HSE06 gives CuSi (Immm) (remark: without LO-TO splitting) a highest Γ-point phonon frequency of 427 1/cm.

PBEsol predicts that Y2TeSeF2 (C2/m) (+1% biaxial strain in the (010) plane) has a strain energy E_s of 1.799 meV per atom and a mean in-plane stress σ_∥ (positive = tensile) of 1.279 GPa.

r2SCAN predicts that CGe (I212121) has a near-Fermi-level density of states (DOS, window half-width ≈ 0.2 eV) of 0.023 states/eV per atom.

LDA gives CaScZnGa (F-43m) a V/N of 19.6 Å^3/atom.

SevenNet-0 (machine-learned potential) predicts that ordered Mg0.5Hg0.5O (R-3m) has a lowest optical-branch frequency at the BZ center (negative for an imaginary mode) of 112.3 1/cm.

r2SCAN+rVV10 predicts that SnWMoS6 (Cm) has a cell parameter a of 15.88 Å, a lattice constant b of 3.295 Å, a c lattice constant of 7.214 Å, a ρ_calc of 5.510 g/cm³, a mean nearest-neighbour distance of 2.435 Å and an angle β between the conventional lattice vectors a and c of 109.4 deg.

PBEsol+DMFT predicts that FeIr2Cd3 (P4/mmm) (remark: not the ground state) has a maximum PM-phase persistent d-shell moment of 2.674 Bohr magnetons and a largest instantaneous d-shell magnetic moment of 2.782 Bohr magnetons.

PBEsol predicts that CsGeP (P3m1) (remark: doubtful) has a total (electronic + ionic) dielectric constant of 15.4.

r2SCAN+SOC predicts that Li2CaGeSe2S2 (Fmm2) has an average electron effective mass of 0.43 m_0.

HSE06 predicts that Pb4CdTe5 (I4/m) has an average electron effective mass of 0.17 m_0.

PBEsol gives HfMnCuRh (F-43m) (on the lattice of HfMnIrRh) (remark: without LO-TO splitting) a highest Γ-point phonon frequency of 183 1/cm.

HSE06+D3(BJ) predicts that NSe (C2/c) (at 0.5 GPa) has a theoretical E_g of 2.86 eV.

GFN1-xTB (tight binding) predicts that rhombohedral graphite (C) (-1% uniaxial strain along [11-20]) has a theoretical E_g of 0.00 eV. In experiments on unstrained C (phase not stated), the band gap is 5.47 eV (300 K).

BEEF-vdW predicts that Ba5SrTe2Se4 (C2/m) has a V/N of 39.0 Å^3/atom.

r2SCAN gives Ca2FeCo3Si2P2 (C2) (+1.2% biaxial strain in the (001) plane) a cell parameter a of 5.460 Å, a lattice constant b of 9.915 Å, a c lattice constant of 5.372 Å, a ρ_calc of 4.921 g/cm³, a mean nearest-neighbour distance of 2.368 Å and a minimum first-shell coordination distance d_min of Fe of 2.192 Å.

r2SCAN gives MgSiO3 (R3c) (at 4.5 GPa) a lowest optical-branch frequency at the BZ center (negative for an imaginary mode) of 291.8 1/cm, a lattice thermal conductivity (κ_xx + κ_yy + κ_zz)/3 at 300 K of 24.83 W/m·K, a lattice thermal conductivity κ_⊥ (normal to c) at 300 K of 25.14 W/m·K, a c-axis phonon thermal conductivity κ_ph at T = 300 K of 24.22 W/m·K and a lattice thermal conductivity (κ_xx + κ_yy + κ_zz)/3 at 300 K with one isotope per element of 25.28 W/m·K. Experiment gives MgSiO3 (enstatite, Pbca) at ambient pressure a thermal conductivity of 4.34 W/(m K) (293 K).

PBE0-1/3 predicts that HfMoWO8 (P3m1) has a theoretical E_g of 6.57 eV.

PET-OMAD-S (machine-learned potential) predicts that CsScTe2 (Ama2) has a V/N of 48.1 Å^3/atom.

PET-OMat-S (machine-learned potential) predicts that LaLuZrGa2 (I-4m2) has an isotropic shear modulus μ (Hill approximation) of 27.34 GPa, an aggregate Young's modulus Y (VRH) of 71.01 GPa, a C11 of 76.09 GPa, a C12 of 41.92 GPa, a C13 of 47.15 GPa and a C33 of 117.2 GPa.

HSE06 gives Ga4AlPAs4 (R3m) (-2.25% biaxial strain in the (0001) plane) a lowest optical-branch frequency at the BZ center (negative for an imaginary mode) of 48.11 1/cm.

r2SCAN gives Al3PBi2 (P3m1) (on the lattice of Al3PSb2) a mean nearest-neighbour distance of 2.512 Å and a ⟨d_NN⟩ (Bi site, 4-fold coordination) of 2.643 Å.

rVV10 predicts that Ni3Ag (Pm-3m) has a formation energy from the elements of 0.23 eV per atom.

PBEsol gives CaAg2Sn (P4/mmm) a C33 of 91.50 GPa, a C44 of 29.01 GPa, a ħω_p (directional average) of 7.015 eV, an ab-plane unscreened plasma frequency of 5.922 eV, a c-axis Drude plasma frequency of 8.803 eV and a mean ρ_0 × λ over crystal directions of 10.21 10⁻¹⁶ Ω m².

DD-RSH-CAM+SOC gives Li2KI3 (P-4m2) (at 4 GPa) a theoretical E_g of 5.86 eV.

PBEsol gives H2MgO2 (Cm) an average ε_∞ of 2.742 and an isotropically averaged refractive index n(λ → ∞) of 1.656. When H2MgO2 (brucite, P-3m1) is measured, the electronic permittivity is 2.5 (single crystal, along c, square of measured refractive index) and the refractive index is 1.58 (at 589 nm).

HSE06 gives AgBS2 (I-42d) a ρ_calc of 4.708 g/cm³, a mean nearest-neighbour distance of 2.099 Å, a cell parameter a of 5.492 Å, a c lattice constant of 8.548 Å and an Ag–neighbour distance averaged over the 4 closest atoms of 2.557 Å.

HSE06 gives Ba2PbSnSe3S (Pm) (+2% uniaxial strain along [001], other dimensions held) a theoretical E_g of 1.83 eV.

r2SCAN predicts that CaAl2O4 (P21/m) (+2.4% uniaxial strain along [100], other dimensions held) has a mean nearest-neighbour distance of 1.963 Å, a minimum first-shell coordination distance d_min of O of 1.893 Å and a d_max from O to its first coordination shell of 2.019 Å.

PBEsol gives CsNO3 (R32) (remark: doubtful) a directional harmonic mean hole mass ⟨1/m_h*⟩⁻¹ of 4.881 m_0.

PBEsol gives SrCuGe (P63/mmc) (+1.6% biaxial strain in the (11-20) plane, other dimensions held) a near-Fermi-level density of states (DOS, window half-width ≈ 0.2 eV) of 0.784 states/eV per atom, a strain energy E_s of 4.327 meV per atom and a mean in-plane stress σ_∥ (positive = tensile) of 1.892 GPa.

MACE-MPA-0 (machine-learned potential) predicts that LaZnAsO (R-3m) has a bulk elastic modulus of 88 GPa.

r2SCAN+D3(BJ) predicts that In4SOTe4 (Imm2) (remark: doubtful: the cell and its end members may not have kept one structure) has a mixing energy relative to In2STe2 and In2OTe2 in the I41md structure of 1.204 meV per atom.